crystal & space group & case & method & clamped-ion permittivity ε∞ used for AMSET transport calculations \\
\hline
Ag2PtO3 & Cm & temperature: 900, bands: hse06, carriers: electrons, doping: 19 & perturbation theory (r2SCAN) & 9.5 \\
SnPd3O8 & Pmn21 & - & perturbation theory (r2SCAN) & 13.9 \\
TiAuIn & F-43m & temperature: 600, bands: hse06, carriers: electrons, doping: 19 & perturbation theory (r2SCAN) & 24.7 \\
alpha-mercury(II) sulfide & - & temperature: 600, bands: hse06, carriers: electrons, doping: 19 & perturbation theory (r2SCAN) & 6.8 \\
Cu4MgNb2Te8 & I-42m & - & perturbation theory (r2SCAN) & 7.9 \\
CuBiTe2 & P3m1 & temperature: 300, bands: hse06, carriers: holes, doping: 19 & perturbation theory (r2SCAN) & 26.5 \\
SnAgCu2P7 & P-1 & - & perturbation theory (r2SCAN) & 15.9 \\
ZnCdCu4O8 & P2/c & - & perturbation theory (r2SCAN) & 10.2 \\